Calculated properties

- BaSrCd2Bi2H2 (P4mm), 1 + 1 superlattice: PBEsol (remark: doubtful) extinction coefficient k at 589 nm 1.875